Calculated properties

Crystal	Symmetry	System	Functional	Remark	Spin population summed over all Ge atoms [electrons]	Spin population summed over all P atoms [electrons]
diamond-cubic Ge	Fd-3m	P-vacancy complex, at the measured lattice, charge -2, spin 1/2, about Cs symmetry	DD-PBE0 on HSE06 geometries	probably depends on the cell's size; sensitive to the k-mesh	0.99	0.01